Calculated properties

rev-vdW-DF2//r2SCAN+rVV10 run on Si(100)-(2×1), with one H on each dimer atom, etch step (*Si)SiBr3 + HBr(g) → *SiH + SiBr4(g) (HBr breaking the last Si-Si back bond; once the site has reacted with 2 HBr), 1.18 nm² cell (remark: not checked against measurements) finished: adsorption energy before reaction (negative if bound) = -0.22 eV
HSE06-D3(BJ)//r2SCAN+rVV10 with a ωB97M-V cluster correction run on hydroxylated α-cristobalite SiO2(101) (4.9 OH/nm², single silanols), etch step (*O)3Ti(OH) + HCl(g) → (*O)3TiCl + H2O(g) (HCl replacing OH; Ti in place of the reacting Si atom), periodic slab with a lateral area of 1.63 nm² (remark: not checked against measurements) finished: adsorption energy before reaction (negative if bound) = -0.34 eV, reaction energy (from the separated reactants to the separated products) = -0.26 eV, reaction energy (from the separated reactants to the adsorbed products, before desorption) = -0.84 eV, desorption energy of the gaseous product = 0.59 eV